Computed values

1. amorphous InGaZnO4 generated with a cooling rate of 3 K/ps, O atom (bonded to 1 In, 2 Ga and 1 Zn; 2.88 Å from the defect) at an O vacancy holding two H (charge +2; as one H on metal and a hydroxyl; the missing O was bonded to 3 In and 1 Zn; nearest metals In at 2.1 Å, In at 2.1 Å, In at 2.6 Å, Zn at 2.7 Å and Ga at 3.2 Å): HSE06 on r²SCAN geometries (remark: such values missed their lab check; a learned potential made the glass) C_Q(¹⁷O) -2.05 MHz